Computed values

crystal	space group	method	result
CoNi5	C2/m	DFT-r2SCAN	nearest-neighbour Co–Co distance 2.45 Å; nearest-neighbour Ni–Ni distance 2.45 Å
InPd2Ca2	Cmmm, #65	DFT-r2SCAN	minimum Pd–In interatomic distance 2.69 Å; minimum Ca–Pd interatomic distance 2.96 Å
GaCuHf	P6_3mc, #186	DFT-r2SCAN	minimum Cu–Ga interatomic distance 2.46 Å; minimum Hf–Cu interatomic distance 2.70 Å
Mo6LaSe8	R-3, #148	DFT-r2SCAN	minimum Mo–Se interatomic distance 2.52 Å; minimum La–Se interatomic distance 2.93 Å
NpYb6O12	R-3, #148	r2SCAN+U	minimum Np–O interatomic distance 2.06 Å; minimum Yb–O interatomic distance 2.17 Å
PaNi3O6	R3, #146	r2SCAN+U	minimum Ni–O interatomic distance 1.96 Å; minimum Pa–O interatomic distance 2.16 Å
Mg3Sc2Y	P4/mmm, #123	DFT-r2SCAN	minimum Sc–Mg interatomic distance 3.12 Å; minimum Y–Mg interatomic distance 3.29 Å
MgGd6Si2S14	P3, #143	DFT-r2SCAN	minimum Si–S interatomic distance 2.09 Å; minimum Mg–S interatomic distance 2.57 Å; minimum Gd–S interatomic distance 2.77 Å
AlPt4Si3	Pm, #6	DFT-r2SCAN	minimum Pt–Si interatomic distance 2.39 Å; minimum Pt–Al interatomic distance 2.49 Å
GaY8As3Se4	R-3m, #166	DFT-r2SCAN	minimum Y–Ga interatomic distance 2.83 Å; minimum Y–As interatomic distance 2.86 Å; minimum Y–Se interatomic distance 2.95 Å
Ti2TaMn3	P4/mmm	DFT-r2SCAN	minimum Ti–Mn interatomic distance 2.57 Å; minimum Ta–Mn interatomic distance 2.63 Å
Hf3Ga	Pm-3m	DFT-r2SCAN	minimum Hf–Ga interatomic distance 3.04 Å; nearest-neighbour Hf–Hf distance 3.04 Å
WVSr2O6	C2/m, #12	r2SCAN+U	minimum W–O interatomic distance 1.91 Å; minimum V–O interatomic distance 1.97 Å; minimum Sr–O interatomic distance 2.63 Å
PdSr3Ba	Pm-3m, #221	DFT-r2SCAN	minimum Sr–Pd interatomic distance 3.08 Å; minimum Ba–Sr interatomic distance 4.35 Å
YCuSnSe3	P21/m	DFT-r2SCAN	minimum Cu–Se interatomic distance 2.49 Å; minimum Y–Se interatomic distance 2.82 Å; minimum Sn–Se interatomic distance 3.08 Å
Ir7Mo	Fm-3m, #225	DFT-r2SCAN	nearest-neighbour Ir–Ir distance 2.73 Å; minimum Mo–Ir interatomic distance 2.73 Å